DFT results

DFT-PBEsol gives cesium hexaiodoplatinate (Cs2PtI6) in Fm-3m, no. 225 (-1.2% equibiaxial strain in (001)) a strain energy Es of 0.678 meV per atom and an average in-plane stress (tensile positive) of -0.229 GPa. DFT-r2SCAN predicts that Ge2Si3 in C2/m (+2% biaxial strain in the (001) plane, other dimensions held) (remark: doubtful) has a strain energy Es of 10.40 meV per atom. PET-MAD-S 1.6 (machine-learned potential) gives Ru2Ni in P4/nmm (+2% biaxial strain in the (100) plane, other dimensions held) a strain energy Es of 16.79 meV per atom and an average in-plane stress (tensile positive) of 10.25 GPa. PET-OMat-S (machine-learned potential) gives an isolated sheet of germanium monosulfide (GeS) (under an in-plane biaxial strain of -0.5%) a strain energy Es of 0.282 meV per atom and a mean normal membrane stress (tension positive) of -0.227 N/m. DFT-PBEsol predicts that Al5Co2 in P63/mmc, no. 194 (+2.4% equibiaxial strain in (0001)) (remark: doubtful) has a strain energy Es of 13.67 meV per atom. PET-OMat-S (machine-learned potential) gives Ni4SiGe3 in P21/m (+0.8% biaxial strain in the (010) plane) a strain energy Es of 0.453 meV per atom and an average in-plane stress (tensile positive) of 0.673 GPa. DFT-PBEsol gives SnCs2GeI6 in P4/m, no. 83 (ε_[100] = -2%, uniaxial) a strain energy Es of 1.008 meV per atom and a tension-positive uniaxial stress of -0.362 GPa. DFT-PBE predicts that AlCoLa2O6 in P4/mmm, no. 123 ((100)-plane biaxial strain: +2%, cell clamped out of plane) has a strain energy Es of 11.88 meV per atom and an average in-plane stress (tensile positive) of 8.444 GPa. SevenNet-l3i5 (machine-learned potential) gives SnSi2CGe2 in Imm2 (+3% shear strain between [001] and [100]) (remark: doubtful: it relaxed to a cell whose proportions differ from the given one's by over 8%) a strain energy Es of 1.984 meV per atom and a shear component of the stress tensor of 1.062 GPa. MACE-MPA-0 (machine-learned potential) gives B11 AgTi (+0.8% equibiaxial strain in (110)) a strain energy Es of 0.557 meV per atom and an average in-plane stress (tensile positive) of 0.610 GPa. rSCAN predicts that an isolated sheet of WPCl (under an in-plane biaxial strain of +2%) has a strain energy Es of 9.406 meV per atom and a mean normal membrane stress (tension positive) of 2.668 N/m. rigid-ion Morse (force field) predicts that GeTiO4 in P-421m (-1.6% biaxial strain in the (001) plane) has a strain energy Es of 7.627 meV per atom and an average in-plane stress (tensile positive) of -7.952 GPa. DFT-PBEsol gives corundum-type titanium sesquioxide (+1% equibiaxial strain in (10-10)) a strain energy Es of 2.158 meV per atom and an average in-plane stress (tensile positive) of 3.363 GPa. PET-OMAD-S (machine-learned potential) predicts that In2Zn3Si3N8 in Pm, no. 6 (-1.5% uniaxial deformation along [100], cell otherwise fixed) has a strain energy Es of 2.191 meV per atom and a tension-positive uniaxial stress of -4.091 GPa. PW91 gives MoSiC2 in P63mc, no. 186 ((0001)-plane biaxial strain: +2%, cell clamped out of plane) a strain energy Es of 14.10 meV per atom and an average in-plane stress (tensile positive) of 9.337 GPa. DFT-PBEsol gives Mg3Sr in P63/mmc, no. 194 (+1.5% equibiaxial strain in (0001)) (remark: doubtful) a strain energy Es of 1.669 meV per atom. SevenNet-0 (machine-learned potential) gives Ti3HfN4 in P4/mmm, no. 123 (+1% equibiaxial strain in (001)) a strain energy Es of 4.322 meV per atom and an average in-plane stress (tensile positive) of 6.619 GPa. SevenNet-l3i5 (machine-learned potential) predicts that C40 tungsten disilicide (+2.4% equibiaxial strain in (0001)) has a strain energy Es of 9.135 meV per atom and an average in-plane stress (tensile positive) of 4.027 GPa. PET-OMat-S+D3(BJ) (machine-learned potential) predicts that ZrHf3S5Se3 in Cm, no. 8 (-0.5% equibiaxial strain in (100)) has a strain energy Es of 0.589 meV per atom and an average in-plane stress (tensile positive) of -0.802 GPa. PET-OMat-S (machine-learned potential) predicts that γ-Nb4N3 in I4/mmm, no. 139 (-0.75% equibiaxial strain in (110)) has a strain energy Es of 1.810 meV per atom and an average in-plane stress (tensile positive) of -3.284 GPa. DFT-r2SCAN predicts that strontium disilicide (SrSi2) in P4132, no. 213 (-3% equibiaxial strain in (111)) has a strain energy Es of 20.98 meV per atom and an average in-plane stress (tensile positive) of -4.994 GPa. PET-OMat-S (machine-learned potential) predicts that layered lithium nickelate in R-3m, no. 166 (-1.6% equibiaxial strain in (0001)) has a strain energy Es of 4.161 meV per atom and an average in-plane stress (tensile positive) of -4.898 GPa. DFT-PBEsol gives cubic potassium tantalum oxide ((001)-plane biaxial strain: -3.6%, cell clamped out of plane) a strain energy Es of 63.57 meV per atom and an average in-plane stress (tensile positive) of -24.15 GPa. SevenNet-0 (machine-learned potential) gives Hf8C5 in R-3m, no. 166 (-2% equibiaxial strain in (0001)) a strain energy Es of 12.14 meV per atom and an average in-plane stress (tensile positive) of -6.504 GPa. PET-MAD-S 1.6 (machine-learned potential) predicts that CsCl-type NiBe (-0.8% equibiaxial strain in (001)) has a strain energy Es of 0.934 meV per atom and an average in-plane stress (tensile positive) of -2.243 GPa. SevenNet-0 (machine-learned potential) gives Re2YSiC in Cmcm, no. 63 (ε_[001] = +1%, uniaxial) a strain energy Es of 0.598 meV per atom and a tension-positive uniaxial stress of 1.175 GPa. MACE-MPA-0 (machine-learned potential) gives beta-silicon nitride ((0001)-plane biaxial strain: -2.4%, cell clamped out of plane) a strain energy Es of 23.53 meV per atom and an average in-plane stress (tensile positive) of -15.51 GPa. DFT-PBE predicts that AlGa2InSb4 in Cm, no. 8 (ε_[100] = +0.5%, uniaxial) has a strain energy Es of 0.171 meV per atom and a tension-positive uniaxial stress of 0.381 GPa. DFT-PBE predicts that Sn4CuAg11 in Pm, no. 6 (-1% equibiaxial strain in (001)) has a strain energy Es of 1.249 meV per atom and an average in-plane stress (tensile positive) of -1.062 GPa. EAM (force field) predicts that Ni3Pd2CoFe2 in C2/m, no. 12 (-0.8% equibiaxial strain in (010)) has a strain energy Es of 1.226 meV per atom and an average in-plane stress (tensile positive) of -2.009 GPa. MACE-MPA-0 (machine-learned potential) predicts that TiSi2O6 in C222 (+1.5% biaxial strain in the (001) plane) has a strain energy Es of 2.292 meV per atom and an average in-plane stress (tensile positive) of 1.543 GPa. EAM (force field) gives CuAl2 in P-3m1, no. 164 ((11-20)-plane biaxial strain: +4.5%, cell clamped out of plane) (remark: doubtful: it relaxed to a cell whose proportions differ from the given one's by over 8%) a strain energy Es of 39.63 meV per atom and an average in-plane stress (tensile positive) of 7.856 GPa.